Calculated properties

Crystal	Symmetry	Method	Energy of mixing from Ga4As3Bi and Ga4P3Bi in the P-43m structure [meV/atom]
Ga4As2PBi	#111	DFT-r2SCAN	3.048
Ga4AsP2Bi	#111	DFT-PBEsol	2.735